Calculated properties

| compound | space group | system | theory | result |
|---|---|---|---|---|
| palladium gold fluoride (PdAuF<sub>5</sub>) | C2/c, monoclinic | - | DFT-r2SCAN | closest Pd–F contact distance 1.96 Å; closest Au–F contact distance 2.07 Å |
| Tb<sub>5</sub>Tl<sub>3</sub> intermetallic | P6<sub>3</sub>/mcm, hexagonal | - | DFT-r2SCAN | ε<sub>1</sub> at 633 nm 1.1; optical dielectric constant (imaginary part, 633 nm) 19 |
| LaSeF | P63/mmc | - | DFT-r2SCAN | bulk elastic modulus 85 GPa |
| monoclinic AuTe2Se | C2/m | - | r2SCAN+rVV10 | average QTAIM charge of Au -0.33 e; average QTAIM charge of Te 0.35 e; average QTAIM charge of Se -0.37 e |
| zinc molybdenum oxide (ZnMo<sub>2</sub>O<sub>4</sub>) | P1, triclinic | - | r2SCAN+U | ∂E<sub>g</sub>/∂p 21.4 meV/GPa; calculated ∂E<sub>g</sub>/∂(ln V) -3.39 eV; calculated volume deformation potential of the minimum direct band gap -2.64 eV; log-log slope of magnetic moment versus volume 0.44; bulk modulus −V(∂P/∂V) 158 GPa |
| LaPdPtIn intermetallic | P-3m1, trigonal | - | DFT-r2SCAN | La-5d N(E<sub>F</sub>) per eV per La atom 0.56; La-4f N(E<sub>F</sub>) per eV per La atom 0.071; Pd-4d N(E<sub>F</sub>) per eV per Pd atom 0.16; Pt-5d N(E<sub>F</sub>) per eV per Pt atom 0.16; In-5s N(E<sub>F</sub>) per eV per In atom 0.050; In-5p N(E<sub>F</sub>) per eV per In atom 0.64 |
| YZnGa intermetallic | P6<sub>3</sub>mc, hexagonal | - | DFT-r2SCAN | modulus of rigidity (G) 64.2 GPa; E 152 GPa; Poisson coefficient 0.19; crystallographic density D<sub>x</sub> 6.22 g/cm³; bulk modulus −V(∂P/∂V) 79.7 GPa; universal anisotropy index (5G_V/G<sub>R</sub> + K<sub>V</sub>/K<sub>R</sub> − 6) 0.23 |
| Y<sub>8</sub>InSb<sub>3</sub>Te<sub>4</sub> | R-3m, rhombohedral | 121Sb Mössbauer parameters | r2SCAN+rVV10 | Sb IS vs. InSb 1.65 mm/s; Sb quadrupole coupling constant -0.81 mm/s; electric field gradient (EFG) V<sub>zz</sub> at antimony nuclei 1.85 ×10²¹ V/m²; quadrupole asymmetry parameter for antimony 0.72 |